Calculated properties

formula, space group, case, expt., theory, remark, result
SnGeSb2TeSe4, Cm, -, -, PBE, -, formation energy per atom -0.22 eV/atom
CdI2-type hafnium disulfide, -, -, band gap 2.0 eV (indirect), HSE06, -, theoretical energy band gap 1.65 eV
Ba1 O6 Pb1 Ti2, Pmm2, "ε_[001] = +1%, uniaxial", -, r²SCAN, doubtful, electron band mass 0.74 m0
CoTiNiAl, Pmmm, -, -, PBEsol, without LO-TO splitting, highest-frequency Γ mode without LO–TO splitting 359 cm-1